First-principles data

## monoclinic (P21/c) Hf0.5Zr0.5O2 with Si on 3.12% of the cation sites and Ce on 3.12% of the cation sites, stress-free, one quasi-random Hf15Zr15SiCeO64 cell
r²SCAN+rVV10 results
effective coordination number of Si: 4.0
average bond length of Si: 1.673 Å
effective coordination number of Hf: 6.7
average bond length of Hf: 2.127 Å
effective coordination number of Zr: 6.6
average bond length of Zr: 2.134 Å